gas-phase dissociation SeH(tBu) → SeH + tBu by CCSD(T)//ωB97X-D3(BJ) (remark: not checked against measurements) → 0 K bond dissociation energy 2.58 eV
reaction PCl5(g) → PCl4(g) + Cl(g) by PBE0-D3(BJ)//ωB97X-D3(BJ) (remark: not checked against measurements) → 0 K bond dissociation energy 2.29 eV
reaction RuF5(g) → RuF4(g) + F(g) by B2GP-PLYP-D3(BJ)//ωB97X-D3(BJ) (remark: not checked against measurements) → 0 K bond dissociation energy 2.60 eV
gas-phase dissociation GeMeF3 → GeF3 + CH3 by r2SCAN-D4//ωB97X-D3(BJ) (remark: not checked against measurements) → 0 K bond dissociation energy 3.39 eV
gas-phase dissociation ZnMe2(py) → ZnMe(py) + CH3, py: pyridine by r2SCAN-D4//ωB97X-D3(BJ) (remark: not checked against measurements) → 0 K bond dissociation energy 2.70 eV
bond scission in a free Y(SH)2 molecule to form Y(SH) and SH by r2SCAN-D4//ωB97X-D3(BJ) (remark: not checked against measurements) → 0 K bond dissociation energy 3.95 eV
bond scission in a free Fe(C4H6)(CO)3 molecule to form Fe(C4H6)(CO)2 and CO, ligand: butadiene by ωB97M-V//ωB97X-D3(BJ) (remark: not checked against measurements; the double hybrid and the other functionals disagree; a ground state's spin is unsure) → 0 K bond dissociation energy 1.51 eV
gas-phase dissociation ZnMe(Me-amd) → Zn(Me-amd) + CH3, Me-amd: N,N'-dimethylacetamidinato by B2GP-PLYP-D3(BJ)//ωB97X-D3(BJ) (remark: not checked against measurements) → 0 K bond dissociation energy 3.08 eV
gas-phase dissociation SeH(OtBu) → Se(OtBu) + H by B2GP-PLYP-D3(BJ)//ωB97X-D3(BJ) (remark: not checked against measurements) → 0 K bond dissociation energy 2.82 eV
gas-phase dissociation Si(NHSiMe3) → Si + NHSiMe3 by B2GP-PLYP-D3(BJ)//ωB97X-D3(BJ) (remark: not checked against measurements) → 0 K bond dissociation energy 4.62 eV
gas-phase dissociation RhH(chd) → Rh(chd) + H, chd: 1,3-cyclohexadiene by r2SCAN-D4//ωB97X-D3(BJ) (remark: not checked against measurements) → 0 K bond dissociation energy 3.10 eV
the gas-phase dissociation SnF4(py) → SnF3(py) + F, py: pyridine by B2GP-PLYP-D3(BJ)//ωB97X-D3(BJ) (remark: not checked against measurements) → 0 K bond dissociation energy 4.78 eV